Computed values

[PBE+D3(BJ)] W2Mo2S7Te in P3m1, +2.25% biaxial strain in the (0001) plane: energy relative to the unstrained cell = 14.63 meV/atom, mean in-plane stress, positive in tension = 5.703 GPa
[MS2] NaLaTi2O6 in I-42m, +1.2% biaxial strain in the (001) plane: energy relative to the unstrained cell = 3.350 meV/atom, mean in-plane stress, positive in tension = 3.991 GPa
[PBEsol] HfZrSe4, sheet: ionization energy = 5.50 eV
[PBEsol] Sb7W3 in #229: volume = 21.8 Å³ per atom
[r²SCAN+rVV10] zincite (OZn): computed band gap = 1.17 eV; vs lab value: band gap 3.44 eV (0 K, direct)
[PBE] InK2Tl in #216, -2.4% uniaxial strain along [110]: density of states within about 0.2 eV of the Fermi level = 0.252 states/eV per atom, mean Fermi velocity = 5.336 10⁵ m/s, energy relative to the unstrained cell = 1.090 meV/atom, uniaxial stress, positive in tension = -0.401 GPa
[PBEsol] Co3Cu2 in #12, +1.6% biaxial strain in the (100) plane: computed band gap = 0.00 eV
[r2SCAN] Li2PtSb in F-43m: elastic constant C44 = 62.37 GPa, Poisson's ratio (Hill average) = 0.334
[PBE] Fe5ScSn5Ti4 in #160: volume = 18.8 Å³ per atom
[rev-vdW-DF2] MoTe4W in #12, +2.4% uniaxial strain along [010]: energy relative to the unstrained cell = 5.011 meV/atom, uniaxial stress, positive in tension = 2.603 GPa
[PBE+U] Al8GdMn4 in #139: largest spin moment on one atom = 6.920 μB
[SevenNet-l3i5 (machine-learned potential)] Ba2O6PbZr in #123: elastic constant C44 = 67.65 GPa